Formula	Symmetry	Method	Result
trigonal PdTiTeO6	P-31c	DFT (r2SCAN)	phonon cut-off frequency ν_max 702 cm⁻¹; ω_LO,max at Γ 693 cm⁻¹; mean phonon frequency 384 cm⁻¹; Debye temp. (from avg. phonon frequency) 737 K; widest phononic band gap 42 cm⁻¹; ZPE 71.5 meV per atom
hexagonal Cs3Mo2O6F3	P6_3/mmc	DFT (r2SCAN)	phonon cut-off frequency ν_max 952 cm⁻¹; mean phonon frequency 298 cm⁻¹; Debye temp. (from avg. phonon frequency) 572 K; widest phononic band gap 388 cm⁻¹; ZPE 55.5 meV per atom; specific heat at constant volume at 298 K 0.380 kJ/(kg K)